Calculated properties

* trigonal MoWS2Se2 (P3m1), biaxially strained by -0.75% in the (0001) plane: PBE+D3(BJ) electron effective mass 0.52 m_e
* monoclinic Al2GaLuO6 (Cm): DFT (PBE) electron effective mass 0.35 m_e
* GaAl3As3Sb (Ima2): DFT (PBE) electron effective mass 0.14 m_e
* argutite (germania): LAK electron effective mass 0.25 m_e
* hexagonal lanthanum oxysulfide, biaxially strained by -1.2% in the (10-10) plane: DFT (PBEsol) (remark: doubtful) electron effective mass 0.93 m_e
* omeiite (OsAs2) (Pnnm), biaxially strained by +0.5% in the (010) plane: DFT (PBE) electron effective mass 0.30 m_e
* wurtzite gallium phosphide, biaxially strained by -0.8% in the (10-10) plane: GLLB-SC electron effective mass 0.19 m_e; vs observed: GaP (F-43m): electron mass 0.25 m_e (n-type, cyclotron mass, B along [100], pulsed-field cyclotron resonance)
* tetragonal Sn2Pb3Se2Te3 (I4mm), ε_[110] = -3%, uniaxial: DFT (PBE) (remark: doubtful: the gap is so narrow that the bands may be inverted) electron effective mass 0.17 m_e
* rhombohedral scandium aluminate (ScAlO3) (R3c): MS2 electron effective mass 3.51 m_e
* LiAlNCl (R3m): DFT (LDA) electron effective mass 0.79 m_e
* trigonal Zr2Sn2SSe7 (P3m1): DFT (LDA) (remark: doubtful: the gap is so narrow that the bands may be inverted) electron effective mass 0.41 m_e
* tetragonal ScGa6InN8 (P-42m): DFT (PBE) electron effective mass 0.18 m_e
* TaVMoO8 (Cm), -4.5% biaxial strain in the (100) plane: DFT (r2SCAN) electron effective mass 1.14 m_e
* PbZrO2Se (P4/mmm), at 12 GPa: DFT (r2SCAN) electron effective mass 0.14 m_e
* triclinic SnSiGeO6 (P1): DFT (PBE) electron effective mass 0.50 m_e
* rhombohedral AlGaIn2O6 (R3): PBE+D3(BJ) electron effective mass 0.21 m_e